{"compound": "RuN2", "space_group": "Pnnm", "method": "SCAN", "density of electronic states g(E) within roughly 0.2 eV on either side of the Fermi level [states/eV per atom]": 0.343}
{"compound": "HfNSc", "space_group": "P-6m2, hexagonal", "method": "MS1", "density of electronic states g(E) within roughly 0.2 eV on either side of the Fermi level [states/eV per atom]": 0.374}
{"compound": "Ti2CSb", "space_group": "P63/mmc", "method": "LDA", "density of electronic states g(E) within roughly 0.2 eV on either side of the Fermi level [states/eV per atom]": 0.685}
{"compound": "B19 PtV", "system": "+4.5% strain along the [001] axis, no transverse cell relaxation", "method": "HSE06", "density of electronic states g(E) within roughly 0.2 eV on either side of the Fermi level [states/eV per atom]": 0.845, "Fermi velocity averaged over the Fermi surface [10⁵ m/s]": 4.008, "strain energy [meV atom⁻¹]": 30.38, "axial stress under uniaxial loading (tensile positive) [GPa]": 14.59}
{"compound": "MgZr2Rh", "space_group": "P4mm", "system": "+1% uniaxial strain along [110]", "method": "WC", "density of electronic states g(E) within roughly 0.2 eV on either side of the Fermi level [states/eV per atom]": 0.520, "Fermi velocity averaged over the Fermi surface [10⁵ m/s]": 3.887}
{"compound": "In2Ru", "space_group": "P4/mmm, tetragonal", "method": "PBEsol+SOC", "density of electronic states g(E) within roughly 0.2 eV on either side of the Fermi level [states/eV per atom]": 0.457}
{"compound": "InB3P2As2", "space_group": "P3m1", "method": "PBEsol", "density of electronic states g(E) within roughly 0.2 eV on either side of the Fermi level [states/eV per atom]": 0.166, "C11 [GPa]": 213.5, "C12 [GPa]": 73.57, "C13 [GPa]": 7.68, "C33 [GPa]": 93.98, "C44 [GPa]": -12.87}
{"compound": "AgCu2Y3", "space_group": "P4/mmm, tetragonal", "method": "r2SCAN", "density of electronic states g(E) within roughly 0.2 eV on either side of the Fermi level [states/eV per atom]": 0.554, "polarization-averaged intraband plasma energy [eV]": 4.890, "Drude plasma frequency for light polarized in the basal plane [eV]": 5.006, "unscreened plasma frequency along c [eV]": 4.651, "mean ρ0 × λ over crystal directions [10⁻¹⁶ Ω m²]": 12.50, "in-plane ρλ product [10⁻¹⁶ Ω m²]": 11.69}
{"compound": "Au2Sc3Sn3", "space_group": "P-62m, hexagonal", "system": "at the lattice parameters of Sc3Ir2Sn3", "method": "GAM", "density of electronic states g(E) within roughly 0.2 eV on either side of the Fermi level [states/eV per atom]": 0.526}
{"compound": "AuRh5", "space_group": "P4/mmm, tetragonal", "method": "HSE06", "density of electronic states g(E) within roughly 0.2 eV on either side of the Fermi level [states/eV per atom]": 0.909}
{"compound": "AgAl3Ge2Y3", "space_group": "P-62m, hexagonal", "method": "r2SCAN", "density of electronic states g(E) within roughly 0.2 eV on either side of the Fermi level [states/eV per atom]": 0.413}
{"compound": "Cr3Ge", "space_group": "Pm-3m", "method": "HSE06", "density of electronic states g(E) within roughly 0.2 eV on either side of the Fermi level [states/eV per atom]": 0.682, "Fermi velocity averaged over the Fermi surface [10⁵ m/s]": 3.689}
{"compound": "ordered LaCuSb0.5P0.5", "space_group": "P-6m2, hexagonal", "system": "at the lattice parameters of La2Pt2SbP", "method": "r2SCAN", "density of electronic states g(E) within roughly 0.2 eV on either side of the Fermi level [states/eV per atom]": 0.886, "polarization-averaged intraband plasma energy [eV]": 3.150, "Drude plasma frequency for light polarized in the basal plane [eV]": 3.535, "unscreened plasma frequency along c [eV]": 2.183, "mean ρ0 × λ over crystal directions [10⁻¹⁶ Ω m²]": 15.78, "in-plane ρλ product [10⁻¹⁶ Ω m²]": 13.36}
{"compound": "S2Se4Ti3", "space_group": "P3m1, trigonal", "method": "rVV10", "density of electronic states g(E) within roughly 0.2 eV on either side of the Fermi level [states/eV per atom]": 0.305, "Hill shear modulus [GPa]": 23.57, "modulus of elasticity (Hill average) [GPa]": 58.77, "C11 [GPa]": 114.3, "C12 [GPa]": 27.90, "C13 [GPa]": 15.14}
{"compound": "HfIr2Sc2", "space_group": "P-3m1, trigonal", "system": "+1.5% [11-20] uniaxial strain", "method": "vdW-DF3-opt2", "density of electronic states g(E) within roughly 0.2 eV on either side of the Fermi level [states/eV per atom]": 0.601, "strain energy [meV atom⁻¹]": 1.803, "axial stress under uniaxial loading (tensile positive) [GPa]": 2.074}
{"compound": "AlB4N4P", "space_group": "R3m, rhombohedral", "system": "+1.2% shear, axes [11-20] and [1-100]", "method": "rVV10", "density of electronic states g(E) within roughly 0.2 eV on either side of the Fermi level [states/eV per atom]": 0.021}